When Cs4HfO4 (C2/m) is calculated with MACE-MPA-0 (machine-learned potential), the enthalpy of formation is -1.83 eV/atom.
We ran r2SCAN meta-GGA on B19 TiPt (Pmma) (+4.5% uniaxial strain along [010], other dimensions held) and found that its density of states within about 0.2 eV of the Fermi energy is 1.008 states/eV per atom, its average vF is 2.872 10⁵ m/s, its elastic strain energy is 32.08 meV per atom and its longitudinal stress in uniaxial tension (+) or compression (−) is 13.58 GPa.